crystal  symmetry  system  functional  remark  result
ZrPdAuSn  F-43m  on the lattice of ZrPdCuSn  MS2  -  electronic density of states near the Fermi level (within about 0.2 eV) 0.325 states/eV per atom
Sr2Ru4Ge2AsP  Amm2  -1% biaxial strain in the (100) plane  DFT-r2SCAN  -  electronic density of states near the Fermi level (within about 0.2 eV) 0.424 states/eV per atom; energy relative to the unstrained structure 2.337 meV atom⁻¹; avg. in-plane stress (+ = tension) -2.027 GPa
CaIrSn  P4/nmm  +1.5% isotropic strain within the (001) plane  DFT-HSE06  -  electronic density of states near the Fermi level (within about 0.2 eV) 0.371 states/eV per atom; energy relative to the unstrained structure 5.788 meV atom⁻¹; avg. in-plane stress (+ = tension) 2.601 GPa
Nb4CN  Cmmm  -  DFT-HSE06  -  electronic density of states near the Fermi level (within about 0.2 eV) 0.502 states/eV per atom
NaIr2  Fd-3m  -  DFT-PBEsol  -  electronic density of states near the Fermi level (within about 0.2 eV) 1.751 states/eV per atom; Hill-averaged shear modulus G_H 30.01 GPa; Hill-averaged Young's modulus 85.11 GPa; elastic stiffness constant C11 185.5 GPa; elastic stiffness constant C12 166.3 GPa; elastic stiffness constant C44 61.18 GPa
Mn3FeAl4  P4/mmm  -  DFT-PBEsol  -  electronic density of states near the Fermi level (within about 0.2 eV) 0.739 states/eV per atom; spin polarisation near the Fermi level -50.80 %; largest local spin magnetic moment μ_spin 2.037 μ_B
BaSr3Co2Pd2N2  Fmmm  +1% (010) biaxial strain, out-of-plane dimension fixed  SCAN+rVV10  -  electronic density of states near the Fermi level (within about 0.2 eV) 0.398 states/eV per atom
RhNiAl2  Cmmm  -  WC  -  electronic density of states near the Fermi level (within about 0.2 eV) 0.531 states/eV per atom; average band velocity magnitude at E_F 5.086 10⁵ m/s
TaS4  P4/mcc  -  WC  -  electronic density of states near the Fermi level (within about 0.2 eV) 0.235 states/eV per atom
Al5N2P2Sb  R3m  in the unit cell of Ga5N2P2Sb  N12  doubtful  electronic density of states near the Fermi level (within about 0.2 eV) 0.212 states/eV per atom
YNiC2  Amm2  -  LAK  -  electronic density of states near the Fermi level (within about 0.2 eV) 0.265 states/eV per atom; average band velocity magnitude at E_F 4.057 10⁵ m/s
FeCo2Sb  I4/mmm  -1.5% (001) biaxial strain, out-of-plane dimension fixed  DFT-PBEsol  -  electronic density of states near the Fermi level (within about 0.2 eV) 1.094 states/eV per atom; average band velocity magnitude at E_F 2.434 10⁵ m/s; spin polarisation near the Fermi level -45.89 %; largest local spin magnetic moment μ_spin 2.615 μ_B; energy relative to the unstrained structure 7.147 meV atom⁻¹; avg. in-plane stress (+ = tension) -5.625 GPa
Ti3In  P4/mmm  -  SOGGA  -  electronic density of states near the Fermi level (within about 0.2 eV) 1.662 states/eV per atom; average band velocity magnitude at E_F 1.947 10⁵ m/s
Ti2AuAg3  P4mm  in the unit cell of Sc2AuAg3  r2SCAN+rVV10  -  electronic density of states near the Fermi level (within about 0.2 eV) 0.545 states/eV per atom; spin polarisation near the Fermi level 36.52 %; largest local spin magnetic moment μ_spin 0.650 μ_B
ordered ZrIn0.5Al0.5  I-4m2  -  HISS+SOC  -  electronic density of states near the Fermi level (within about 0.2 eV) 0.292 states/eV per atom; average band velocity magnitude at E_F 4.264 10⁵ m/s
Zr4Si2CN  P-3m1  -2.25% biaxial strain in the (0001) plane  DFT (LDA)  -  electronic density of states near the Fermi level (within about 0.2 eV) 0.329 states/eV per atom; energy relative to the unstrained structure 13.74 meV atom⁻¹; avg. in-plane stress (+ = tension) -6.648 GPa